Calculated properties

crystal	space group	system	method	remark	result
InAlO2	I4mm, no. 107	-	DD-r2SCANH	-	calculated band gap Eg 4.2 eV
NiCu2Ba	R3m, no. 160	-	HSEsol	-	cell volume per atom 20 Å³ per atom
Si5Sn	P3m1	-	DFT (LDA)	-	bulk modulus B0 83 GPa
Ag2PdCa3	P4/mmm, no. 123	-	PET-MAD-S 1.6 (machine-learned potential)	-	cell volume per atom 24 Å³ per atom
AuZr2B2	Cmmm, no. 65	-	DFT-PBEsol	without LO-TO splitting	maximum zone-center phonon frequency (no LO-TO splitting) 918 cm-1
GeCu3	P63/mmc	-	DFT (r2SCAN)	-	intrinsic resistivity at 300 K 8 μΩ·cm
CsRbLi2Zn2S4	C2	-	DFT-PBEsol	-	harmonic average of the effective mass of holes over crystal directions 0.681 m_0; modulus of rigidity (Hill average) 14.96 GPa; Young's modulus E in the Hill approximation 39.47 GPa; frequency of the highest optical mode at Γ in the computed cell 362.8 cm-1; mixing energy relative to RbLiZnS2 and CsLiZnS2 in the C2/c structure 3.019 meV atom⁻¹; Poisson's ratio (Voigt–Reuss–Hill average) 0.320
PbRhNb	F-43m, no. 216	on the lattice of NbRhSn	LMBJ	-	calculated band gap Eg 0.9 eV